Q: What does hybrid DFT (HSE06) give for N on O's site next to interstitial Cu in α-Al2O3 (R-3c) (charge +2, spin 1, about C1 symmetry, nucleus: O with 4 Al at 1.86 to 1.99 Å, 4.59 Å from the atom with the most spin)?
A: The p-projected spin magnetization within the atom's PAW sphere is 0.019 electrons.